TaNbS4 (P-6m2) by r2SCAN+rVV10 (remark: the magnetic order is undecided) → net magnetization 0.25 μB per atom
Ba12Ga3O4 (No. 204) by r2SCAN+rVV10 → net magnetization 0.00 μB per atom
CsBa20O20 (No. 69) by r2SCAN+rVV10 → net magnetization 0.00 μB per atom
PbBiAlTiO6 (No. 84) by DFT (PBEsol) → net magnetization 0.00 μB per atom
K3YSc2Se2S4 (C2/m) by hybrid DFT (HSE06) → net magnetization 0.00 μB per atom
BaZnGeO4 (P1) by DFT (r2SCAN) → net magnetization 0.00 μB per atom
CsHf5Zr4N10 (No. 166) by DFT (r2SCAN) → net magnetization 0.00 μB per atom
Ba5Tl3O (No. 129) by DFT (r2SCAN) → net magnetization 0.00 μB per atom
KBi3O5 (No. 7) by DFT (PBEsol) → net magnetization 0.00 μB per atom
Nb2V2N5 (No. 88) by DFT (r2SCAN) → net magnetization 0.00 μB per atom
3R-MoTe2 (No. 160) by r2SCAN+rVV10 → net magnetization 0.00 μB per atom
Na2La4Ge2Te3 (No. 164) by DFT (r2SCAN) → net magnetization 0.00 μB per atom